{"compound": "MoTaS4", "space_group": "P-6m2", "system": "As substitutional on S (As_S) (next to 3 Mo), 1 in 16", "method": "PBE+D3(BJ)", "remark": "doubtful", "DOS within ~0.4 eV of E_F [states/eV per atom]": 0.462}
{"compound": "CaInSb", "space_group": "R3m", "method": "GGA-PBE", "remark": "doubtful", "DOS within ~0.4 eV of E_F [states/eV per atom]": 0.151}
{"compound": "TiWTe4", "space_group": "P-6m2", "method": "r²SCAN", "remark": "doubtful: the average over energy may be far from the value at the Fermi level itself, and can even change the other way", "DOS within ~0.4 eV of E_F [states/eV per atom]": 0.326}
{"compound": "NiAs-type FeTe", "system": "(11-20) face, 6.0 Å film", "method": "LDA", "DOS within ~0.4 eV of E_F [states/eV per atom]": 1.214, "degree of spin polarisation around E_F [%]": -45.71, "max. atomic spin moment m_s [μB]": 1.621}